Computed values

## Sc₄Se₅ in C2/m
r²SCAN+rVV10 results
magnetization M: 0.00 Bohr magnetons per atom

## Mg3TiN3 in P63/mmc
DFT-r2SCAN results
mean atomic volume: 11.5 Å³ per atom

## TiMn₃Te₄ in P4̄3m
DFT-r2SCAN results
remark: the magnetic order is undecided
magnetization M: 0.38 Bohr magnetons per atom

## Mo2MnAl2B2 in Cmmm
DFT-r2SCAN results
maximum local magnetic moment: 3.22 μB
saturation magnetic polarisation Js: 0.00 T
abs(P(EF)): 0.00 %
magnetic energy difference ΔE = E_other − EFM (lowest-energy other order): -115 meV per magnetic atom

## TiP₃N₆ in P1
r²SCAN+rVV10 results
magnetization M: 0.10 Bohr magnetons per atom

## Sn₃Al₂N₄ in R3m
r²SCAN+rVV10 results
mean atomic volume: 14.4 Å³ per atom

## AgCaF₄ in I4/mcm, bands: r2scan
constrained RPA (on r²SCAN's bands without spin) results
cRPA Hubbard U for the frontier d bands: 4.9 eV
cRPA U/W ratio of the frontier d bands: 10.59
interionic electron-transfer cost normalised to the hopping-induced spread of the orbitals: 12.76

## SiTeO₅ in P2₁2₁2₁
r²SCAN+rVV10 results
magnetization M: 0.00 Bohr magnetons per atom